Simulation summary

According to r2SCAN meta-GGA, HgSnN2 in I-42d has a density of 8.900 g/cm³, a mean distance to the nearest neighbour of 2.135 Å, a lattice constant a of 5.152 Å, a lattice constant c of 9.764 Å and a mean distance from the Hg site to its 4 nearest neighbours of 2.332 Å.